calcium copper oxychloride (space group I4/mmm, #139), +2.4% biaxial strain in the (001) plane; PET-OMAD-S (machine-learned potential); energy difference ΔE with respect to the unstrained lattice: 10.49 meV atom⁻¹; half-trace of the in-plane stress tensor (compression negative): 4.356 GPa
baddeleyite (zirconia), +1.5% biaxial strain in the (001) plane; PBE; energy difference ΔE with respect to the unstrained lattice: 5.783 meV atom⁻¹; half-trace of the in-plane stress tensor (compression negative): 5.260 GPa
AlGaNP (space group Cm, #8), -3% biaxial strain in the (010) plane, other dimensions held; PET-MAD-S 1.6 (machine-learned potential); energy difference ΔE with respect to the unstrained lattice: 26.02 meV atom⁻¹; half-trace of the in-plane stress tensor (compression negative): -9.834 GPa
perovskite-type rubidium niobate (space group Amm2, #38), +2.4% uniaxial strain along [001], other dimensions held; PBEsol; energy difference ΔE with respect to the unstrained lattice: 3.361 meV atom⁻¹; applied uniaxial stress (σ > 0 for tension): 3.554 GPa